Computed values

the gas-phase reaction P(nPr)3 → PH(nPr)2 + propene was studied in ωB97M-V//PBE0-D3(BJ) (remark: not checked against measurements), where its ΔrH(298 K) equals 103.4 kJ mol⁻¹, its Gibbs free energy of reaction at 298 K and 1 bar equals 48 kJ mol⁻¹, its Gibbs free energy of reaction at 500 K and 1 bar equals 8 kJ mol⁻¹ and its Gibbs free energy of reaction at 700 K and 1 bar equals -32 kJ mol⁻¹.

Within ωB97M(2)//PBE0-D3(BJ), the gas-phase reaction PH2(NEtMe) → PH2(NHMe) + C2H4 (remark: not checked against measurements) is found to have a ΔrH(298 K) of 80.3 kJ mol⁻¹.

Within PBE0-D3(BJ)//ωB97X-D3(BJ), the gas-phase reaction C6H5NH2 + Si(OCH3)(OSiH3)3 → Si(OH)(OSiH3)3 + C6H5NHCH3 (second reactant: a molecular model of a methoxy group; surface modeled: silica) (remark: not checked against measurements) is found to have a reaction enthalpy ΔH_r (298 K) of -26.2 kJ mol⁻¹.

the gas-phase reaction TiHF3 → TiF2 + HF was studied in r2SCAN-D4//PBE0-D3(BJ) (remark: not checked against measurements), where its ΔrH(298 K) equals 318.8 kJ mol⁻¹.

Within rev-vdW-DF2//PBE0-D3(BJ), the gas-phase reaction AlH(CH3)I → AlHI + CH3 (remark: not checked against measurements) is found to have a heat of reaction, ΔH, at 298 K of 321.1 kJ mol⁻¹.

the reaction RuCl4(g) + SiH3N(CH3)2(g) → Ru(N(CH3)2)Cl3(g) + SiH3Cl(g) (ligand exchange) was studied in r2SCAN-D4//ωB97X-D3(BJ) (remark: not checked against measurements; a ground state's spin is unsure), where its reaction enthalpy ΔH_r (298 K) equals -81.0 kJ mol⁻¹.

the gas-phase reaction PdCp(allyl) + HF → PdCpF + propene was studied in CCSD(T)//PBE0-D3(BJ) (remark: not checked against measurements; a ground state's spin is unsure), where its ΔrH(298 K) equals 161.6 kJ mol⁻¹.

the gas-phase reaction WOI4 → WOI3 + I was studied in RPBE//PBE0-D3(BJ) (remark: not checked against measurements), where its heat of reaction, ΔH, at 298 K equals 110.9 kJ mol⁻¹.

the gas-phase reaction V(NiPr2)4 → VH(NiPr2)3 + iPrN=CMe2 was studied in r2SCAN-D4//PBE0-D3(BJ) (remark: not checked against measurements), where its ΔrH(298 K) equals 95.6 kJ mol⁻¹.

Within ωB97M-V//PBE0-D3(BJ), the gas-phase reaction PH2(OMe) → PH3 + HCHO (remark: not checked against measurements) is found to have a ΔrH(298 K) of 84.1 kJ mol⁻¹, a Gibbs free energy of reaction at 298 K and 1 bar of 41 kJ mol⁻¹, a Gibbs free energy of reaction at 500 K and 1 bar of 11 kJ mol⁻¹ and a Gibbs free energy of reaction at 700 K and 1 bar of -18 kJ mol⁻¹.

the gas-phase reaction RuOF → RuO + F was studied in RPBE//PBE0-D3(BJ) (remark: not checked against measurements; a ground state's spin is unsure; spin-orbit coupling is treated only roughly), where its heat of reaction, ΔH, at 298 K equals 459.6 kJ mol⁻¹.

Within CCSD(T)//PBE0-D3(BJ), the gas-phase reaction TiCp2Et2 → TiCp2HEt + C2H4 (remark: not checked against measurements) is found to have a ΔrH(298 K) of 92.6 kJ mol⁻¹.